rev-vdW-DF2 predicts that Al-site Ga (site 5 of 5) in Al₅Ni₃PtCo (space group P4mm) (1 in 20) (remark: doubtful: it includes the strain energy of another functional's geometry) has an energy of substitution of 0.63 eV.
r2SCAN meta-GGA predicts that Cd-site Li in ordered Mg₀.₄Cd₀.₂Zn₀.₄O (space group I4̄m2) (1 in 5) (remark: doubtful) has an energy of substitution of 0.33 eV.
HSE06 hybrid DFT gives N-site Cl in rock-salt GaN (space group Fm3̄m) (1 in 27) (remark: doubtful: it includes the strain energy of another functional's geometry) an energy of substitution of 3.80 eV.
r2SCAN meta-GGA gives S-site P (5-fold site) in In₃S₄ (space group P1̄) (1 in 20) an energy of substitution of 0.72 eV.
DFT (PBEsol) gives Co-site Ni in CoRh₉Cr₂ (space group P4/mmm) (1 in 4) an energy of substitution of -0.20 eV.
DFT (PBEsol) predicts that Sn substituting for Al (site 3 of 3) in Al6As5Sb (space group P-4m2) (1 in 12) has an energy of substitution of 1.32 eV.
vdW-DF3-opt2 gives N-site P in Zn₂Ta₃N (space group P4₁32) (1 in 4) an energy of substitution of 2.97 eV.
PET-MAD-S 1.6 (machine-learned potential) predicts that Si-site Ga (site 2 of 3) in beta′-Mg₉Si₅ (1 in 10) has an energy of substitution of 0.02 eV.
r2SCAN meta-GGA gives C substituting for Zn in ZnAl2O4 spinel (space group Fd-3m) (1 in 8) an energy of substitution of 7.48 eV.
DFT (PBEsol) gives As-site Ge (site 1 of 2) in ordered In₀.₅Ga₀.₅P₀.₂₅As₀.₇₅ (space group C2) (1 in 12) an energy of substitution of 1.15 eV.
HSE06 hybrid DFT gives Bi-site W in BiLa₄As₂Se (space group P2/m) (1 in 4) (remark: doubtful: it includes the strain energy of another functional's geometry) an energy of substitution of 6.88 eV.
DFT (PBEsol) predicts that O-site Se in rock-salt ZnO (1 in 27) has an energy of substitution of 4.04 eV.